{"formula": "MgAl5 intermetallic", "sg": "P1", "xc": "DFT-PBEsol", "EPC constant λ": 0.511, "electron mean free path (EMFP) at 300 K [nm]": 13.34}